Simulation summary

crystal & symmetry & functional & E_f [eV/atom] & measured \\
\hline
cadmium manganese telluride (Cd3MnTe4) & #25 & r2SCAN & -0.57 & - \\
Cu2Fe2Ge4O13 & #11 & r2SCAN+U & -1.63 & - \\
β-Mn-type W3Al2C & - & r2SCAN & -0.04 & - \\
titanium vanadium gallium carbide (TiVGaC) & #186 & r2SCAN & -0.72 & - \\
scheelite-type lithium samarium double molybdate & #82 & r2SCAN & -2.60 & - \\
LaRuSbO6 & #149 & r2SCAN & -2.08 & - \\
intermetallic WRu3 & #187 & r2SCAN & 0.08 & - \\
rhombohedral FeF3 & R-3c & r2SCAN+rVV10 & -2.64 & formation enthalpy = -1042 kJ/mol (298 K) \\